{"formula": "O at a Σ = 13 (31-40)[0001] symmetric tilt GB in hexagonal close-packed Ru", "case": "Γ = 1/0.83 atoms/nm²", "xc": "DFT-r2SCAN", "remark": "only its sign was checked against measurements; the host has moments that may be an artifact", "Rice-Wang strengthening energy per solute atom (positive = strengthening, negative = embrittling), solute in its most stable site on either fracture surface [eV]": -2.25, "change in work of separation per area, solute in the most favourable surface site on either side of the fracture [J m-2]": -0.43}
{"formula": "Cu segregated at the Σ5 (210)[001] symmetric tilt grain boundary in fcc Ir", "case": "Γ = 1/0.83 atoms/nm²", "xc": "RPBE", "remark": "only its sign in r2SCAN was checked against measurements; the fracture surfaces are metastable", "Rice-Wang strengthening energy per solute atom (positive = strengthening, negative = embrittling), solute in its most stable site on either fracture surface [eV]": -1.10}